Computed values

Formula & Space group & Case & Theory & Remark & Surface energy per unit area [J/m^2] \\
\hline
NiCoZr₄ (100) & No. 97 & thickness t = 12.7 Å & DFT (PBEsol) & - & 2.10 \\
AuY₂Si₂ (100) & No. 127 & thickness t = 10.2 Å & r2SCAN meta-GGA & - & 1.34 \\
GaIn₂Mg₅ (100) & No. 139 & thickness t = 11.1 Å & r2SCAN meta-GGA & - & 0.69 \\
SnBa₄F₁₀ (101) & No. 87 & thickness t = 10.3 Å & SevenNet-l3i5 (machine-learned potential) & - & 0.44 \\
InMgCsAs₂ (010) & No. 12 & thickness t = 8.8 Å & PET-MAD-S 1.6 (machine-learned potential) & - & 0.51 \\
NiPt₂Co₂Fe₅ (110) & No. 99 & thickness t = 3.8 Å & r²SCAN+rVV10 & doubtful: it includes the strain energy of another functional's geometry & 2.59 \\
ordered ZnS₀.₂Se₀.₄Te₀.₄ (010) & No. 8 & thickness t = 6.1 Å & r²SCAN+D3(BJ)-ATM+SOC & doubtful: it includes the strain energy of another functional's geometry & 0.48 \\
HgCu₂SiS₂Se₂ (110) & No. 42 & thickness t = 11.1 Å & PET-OMAD-S (machine-learned potential) & - & 0.54 \\
Ba2PtGa & R3m & (11-20) surface, 4.5 Å film & HSE06 hybrid DFT & doubtful: it includes the strain energy of another functional's geometry & 0.42 \\
Pd₃ScCa₂ (110) & No. 123 & thickness t = 9.5 Å & BEEF-vdW & doubtful: it includes the strain energy of another functional's geometry & 0.78 \\
corundum-type indium sulphide (112̄0) & - & thickness t = 6.6 Å & MACE-MPA-0 (machine-learned potential) & - & 0.35 \\
InPt₂Y₂ (100) & No. 127 & thickness t = 7.7 Å & PET-MAD-S 1.6 (machine-learned potential) & - & 1.39 \\
AIS (100) & No. 31 & thickness t = 4.1 Å & HSE06 hybrid DFT & doubtful: it includes the strain energy of another functional's geometry & 0.23 \\
Rb2TlBr3 & Immm & (001) surface, 21.5 Å film & HSE06 hybrid DFT & - & 0.19 \\
Hf₃P (010) & No. 63 & thickness t = 10.2 Å & r²SCAN+SOC & doubtful: it includes the strain energy of another functional's geometry & 2.04 \\
Al₇Zn₂ (101̄0) & No. 162 & thickness t = 4.2 Å & HISS & doubtful: it includes the strain energy of another functional's geometry & 1.02 \\
Al₃AgLa₃Ge₂ (101̄0) & No. 189 & thickness t = 6.3 Å & DFT-LDA & doubtful: it includes the strain energy of another functional's geometry & 1.12 \\
SrBa₂S₃ (101̄0) & No. 164 & thickness t = 7.6 Å & DFT (PBEsol) & - & 0.90 \\
Au₃LaAs₂ (100) & No. 2 & thickness t = 8.4 Å & MS1 & doubtful: it includes the strain energy of another functional's geometry & 0.61 \\
CoPt3 & P4/mmm & (110) surface, 5.8 Å film & r2SCAN meta-GGA & - & 2.14 \\
iron(II) pyrophosphate (010) & No. 12 & thickness t = 12.0 Å & r2SCAN meta-GGA & - & 0.49 \\
Ir₂LaSrGe₄ (010) & No. 38 & thickness t = 4.4 Å & HSE06 hybrid DFT & doubtful: it includes the strain energy of another functional's geometry & 1.01 \\
NbTl₂CsTe₄ (001) & No. 121 & thickness t = 18.0 Å & PET-OMAD-S (machine-learned potential) & - & 0.09 \\
O3-NaTiS2 & R-3m & (11-20) surface, 10.4 Å film & HSE06 hybrid DFT & doubtful: it includes the strain energy of another functional's geometry & 0.36 \\